{"compound": "Sc8Si5C", "space_group": "No. 82", "method": "PET-OMat-S (machine-learned potential)", "lowest zone-centre optic mode frequency (negative when imaginary) [cm⁻¹]": 56.92}
{"compound": "Zn5S3SeTe", "space_group": "No. 160", "system": "-1.5% biaxial strain in the (10-10) plane", "method": "Stillinger-Weber (force field)", "lowest zone-centre optic mode frequency (negative when imaginary) [cm⁻¹]": 49.66}